Computed values

formula; space group; theory; remark; magnetization M [Bohr magnetons per atom]
K₃RuO₃; P4₂/mnm, No. 136; r²SCAN; -; 0.0
Eu₃Cu₂Se₄; P1̄, No. 2; r²SCAN; the magnetic order is undecided; 2.3
Y2NiSnSe6; P21/c; r²SCAN; -; 0.0
ZrB₃; P6̄2m, No. 189; r²SCAN; -; 0.0
ZrAu2Al2; Pbcm; r²SCAN; -; 0.0
SrLa₂ZnO₅; Pna2₁, No. 33; r²SCAN; -; 0.0
LuMoO₃; Pnma, No. 62; r²SCAN; -; 0.0
Mg₂CrBi; P3̄m1, No. 164; r²SCAN+rVV10; -; 0.0